Q: What does MACE-MPA-0 (machine-learned potential) give for tetragonal Li2MnCoAs2 (space group P-4m2, No. 115) (uniaxial strain ∥ [100]: +1.6%)?
A: The strain energy per atom is 1.094 meV per atom and the uniaxial stress (tension positive) is 1.482 GPa.

Q: What does LDA give for Ba3SrO4 (space group Pm-3m) (+0.75% shear strain between [110] and [001])?
A: The strain energy per atom is 0.127 meV per atom and the shear component of the stress tensor is 0.291 GPa.